DFT results

crystal & symmetry & case & method & remark & result \\
\hline
C$_{6}$F$_{8}$O$_{4}$ & P$\bar{1}$ & at a pressure of 1.5 GPa & HSE06+D3(BJ) & - & theoretical band gap 4.4 eV \\
CCl3F & Pnma & - & r²SCAN+D3(BJ)+SOC & doubtful & hole mass (harmonic mean over directions) 4.421 m_e \\
TiVPtS$_{6}$ & Cm & biaxially strained by -3% in the (010) plane & PBEsol+SOC & - & largest spin moment on one atom 0.942 μB; largest orbital moment on one atom, in size 0.028 μB \\
Ga$_{2}$Si$_{2}$P$_{3}$Br$_{3}$ & - & 2D sheet & HSE06 & doubtful & ionization energy 6.4 eV \\
Ti$_{8}$Cr & I4/mmm & - & PET-OMat-S (machine-learned potential) & - & lowest optical phonon at the zone centre (negative if imaginary) -76.01 cm⁻¹ \\
Ti$_{5}$Ta & P$\bar{6}$2m & uniaxial [0001] strain of +2.4%, laterally clamped & r²SCAN+SOC & - & density of states within about 0.2 eV of the Fermi level 1.385 states/eV per atom; energy relative to the unstrained cell 6.870 meV/atom; uniaxial stress, positive in tension 5.008 GPa \\
V3Cu & Cmmm & - & r2SCAN & - & transverse speed of sound in a polycrystal 2.930 km/s; elastic Debye temperature 419.8 K \\
Ti$_{3}$C$_{2}$Si MAX phase & - & biaxially strained by +2% in the (10$\bar{1}$0) plane & r2SCAN & - & density of states within about 0.4 eV of the Fermi level 0.314 states/eV per atom; energy relative to the unstrained cell 12.50 meV/atom; mean in-plane stress, positive in tension 8.007 GPa \\
W$_{6}$Cu$_{7}$ & R$\bar{3}$m & - & EAM (force field) & without LO-TO splitting & highest zone-center phonon 362 cm⁻¹ \\
CsCl-type PdAl & - & uniaxial strain ∥ [111]: -1% & r²SCAN+rVV10 & - & volume 14 Å³ per atom \\
KMg3CdP3 & Pmm2 & - & PBEsol & - & lowest optical phonon at the zone centre (negative if imaginary) 40.25 cm⁻¹; mean electronic relative permittivity 7.749; long-wavelength refractive index (mean over directions) 2.784 \\
BiSb$_{3}$Te$_{6}$ & C2/m & C2/m atomic arrangement with 47% mixed pairs & r2SCAN & doubtful: it includes the strain energy of another functional's geometry & formation energy 0.0 eV per atom \\